Compound & Symmetry & System & Method & Remark & Result \\
\hline
Ta6NiGe2 & P-62m & - & r²SCAN & - & V/N 16.5 Å^3/atom \\
MgYPt2 & Fm-3m & (110) surface, 4.7 Å film & LDA & doubtful: it includes the strain energy of another functional's geometry & surface energy 1.39 J/m^2 \\
(101̄1)-oriented Nb7 Rh6 surface & R3̄m, #166 & 8.9 Å slab & HSE06 & - & computed band gap 0.00 eV \\
Al3 Ir2 La1 & P6/mmm, #191 & strontium substitutional on lanthanum (Sr_La), 1 out of 6 & PBEsol & - & substitution energy E_sub 1.04 eV \\
In1 O1 Sr3 & Pm3̄m, #221 & - & r²SCAN & - & a-axis lattice constant 5.200 Å \\
(001)-oriented Ca2 Ge1 S4 surface & Fddd, #70 & 11.3 Å slab & TM & - & electron affinity χ 3.80 eV \\
Hf2 Ir9 Nb1 & P3̄m1, #164 & - & HSE06 & - & polycrystalline shear wave velocity 3.231 km s⁻¹; elastic-constant Debye temperature T_D 432.4 K \\
Au1 Ca3 Ga6 Mg3 Pd5 & P31m, #157 & middle impurity pair & r2SCAN+SOC & doubtful: it includes the strain energy of another functional's geometry & defect–defect interaction energy (negative if attractive) 0.058 eV \\